Computed values

Compound  Symmetry  Functional  Bulk modulus [GPa]  measured
tetragonal AgZr4  I4/mmm  DFT (r2SCAN)  98  -
triclinic InSeO4H  P-1  r²SCAN+rVV10  45  -
tetragonal Cu2SrS2  I41/amd  DFT (r2SCAN)  46  -
fluorite-type CoSi2  Fm-3m  DFT (r2SCAN)  198  CoSi2 (Fm-3m): bulk modulus = 158 GPa (298 K, 660 A film on Si(100), from fitted C11 and C12, Brillouin scattering)